DFT results

- α-quartz SiO2 (space group P3221), +3.6% biaxial strain in the (0001) plane, other dimensions held: PBEsol m_e* 0.52 m₀; vs experiment: SiO2 (amorphous): electron mass 0.5 m_e (film, tunnelling effective mass, thermally grown thin oxide, Fowler-Nordheim tunnelling)
- ZrSiC₂ (space group P3m1): GLLB-SC (remark: doubtful) m_e* 1.05 m₀
- MgAl₂TiO₆ (space group P4/mmm): SCAN (remark: doubtful) m_e* 1.00 m₀
- CaPbTi₂O₆ (space group P4/mmm): r2SCAN (remark: doubtful) m_e* 0.67 m₀
- Al₂O₃ (space group R3m): PBEsol m_e* 0.36 m₀
- InAl4Sb5 (space group R3m), at 3 GPa: r2SCAN (remark: doubtful: two programs disagree under PBEsol) m_e* 0.31 m₀
- Pb2InNbO6 (space group Amm2): PBEsol (remark: doubtful) m_e* 0.89 m₀
- ScAlN2 (space group R-3m), +2% biaxial strain in the (11-20) plane: vdW-DF-cx (remark: doubtful) m_e* 0.38 m₀
- Y₃AlO₆ (space group R3): PBE m_e* 0.57 m₀
- AlB₇As₈ (space group P6̄m2): rev-vdW-DF2 m_e* 0.38 m₀
- ordered InSe₀.₇₅S₀.₂₅, two-dimensional structure: PBEsol m_e* 0.19 m₀
- ZrNbNO₃ (space group P2₁): PBEsol m_e* 2.41 m₀